When Ti on In's site with added H near the interface of amorphous HfO2 on amorphous In3GaZn2O8 (3.1 Å into the amorphous In3GaZn2O8 from interface 1) is calculated with r2SCAN (remark: one site in one model; shallow levels aren't counted), the most stable charge state over the full EF range of the a-In3GaZn2O8 bandgap is 2 e.
When defect complex of an oxygen vacancy and an added chlorine atom near the a-Al2O3/a-In3GaZn2O8 heterointerface (0.4 Å into the amorphous In3GaZn2O8 from interface 1) is calculated with HISS (remark: one site in one model; shallow levels aren't counted), the most stable charge state over the full EF range of the a-In3GaZn2O8 bandgap is 1 e.